| Compound | Symmetry | System | Functional | Remark | Result |
|---|---|---|---|---|---|
| double perovskite Sr₂InSbO₆ | - | neutral In-on-Sb antisite defect, 40-atom host supercell | mTASK | - | total spin moment per cell 2 μ_B; maximum atom-resolved spin moment 0.225 μ_B |
| TiAl3-type VPt₃ | - | vanadium-site Sn, on 1 of 9 sublattice sites | DFT (PBEsol) | doubtful: two programs disagree under PBEsol | total spin moment per cell 1.991 μ_B |
| V₅S₈ | C2/m | vanadium-site P (site 1 of 3), 20% P-doped | r2SCAN meta-GGA | - | total spin moment per cell 7.022 μ_B; maximum atom-resolved spin moment 1.654 μ_B |
| GaAlB₂N₄ | P3m1 | Ga-site Ge (site 1 of 2), 25% Ge-doped | r2SCAN meta-GGA | - | total spin moment per cell 1 μ_B; maximum atom-resolved spin moment 0.216 μ_B |
| delafossite CuAlO₂ | R-3m | Al-site Pb, on 1 of 13 sublattice sites | r2SCAN meta-GGA | - | total spin moment per cell 1 μ_B; maximum atom-resolved spin moment 0.188 μ_B |
| BaPbHf₂O₆ | Amm2 | Pb-site Cu, on 1 of 4 sublattice sites | r2SCAN meta-GGA | - | total spin moment per cell 1 μ_B; maximum atom-resolved spin moment 0.633 μ_B |
| CsCl-type NpTe | - | Te-site Br, on 1 of 16 sublattice sites | HISS | - | total spin moment per cell 78.25 μ_B; maximum atom-resolved spin moment 4.211 μ_B |
| GaB₂P₂Sb | P3m1 | neutral B self-interstitial, 24-atom host supercell | mBEEF | doubtful: the moment doesn't fit the electron count, so bands are partly filled on this k-mesh | total spin moment per cell 0.660 μ_B; maximum atom-resolved spin moment 0.067 μ_B |